Simulation summary

- Au2InSn, thin film exposing the (100) face, approximately 8 Å in thickness, {11-20}-oriented with respect to the parent hexagonal axes: DFT-PBEsol work function 4.45 eV
- CaCu2Mg5(100) surface in Immm, orthorhombic, slab thickness = 10.2 Å: DFT-r2SCAN work function 3.52 eV